DFT results

r2SCAN meta-GGA predicts that a (110)-oriented orthorhombic Sc3Ag4Al4 surface in Immm has a surface energy of 1.3 J/m2.
r²SCAN+rVV10 gives CaTb2Se4 in Pnma a formation energy from the elements of -2.2 eV atom⁻¹.
r2SCAN meta-GGA predicts that hexagonal HeTi36 in P-6m2 (no spin) has a volume of 17 Å³/atom.
r2SCAN meta-GGA gives hexagonal TbOs2 in P6_3/mmc a bulk modulus of 226 GPa.
the study of doping limits (r²SCAN, against HSE06's band edges) predicts that rutile TiO2 has a p-type doping limit relative to the valence band maximum of 1.24 eV and an EC − EF at the n-type doping limit of -0.35 eV.
r2SCAN meta-GGA predicts that a (110)-oriented Heusler Ni2TaGa surface has an oxygen adsorption energy calculated with the r²SCAN functional of -2.131 eV.
derived from a search for surface states (r²SCAN) gives orthorhombic Ca2BiO2(AsO4) in Cmc2_1 (remark: may differ on a face or cut of like energy) a surface-to-bulk band gap ratio (semilocal DFT) of 94 %.
GGA-PBEsol gives a (310)-oriented tetragonal Zr3P surface in P4_2/n a work function φ of 3.3 eV.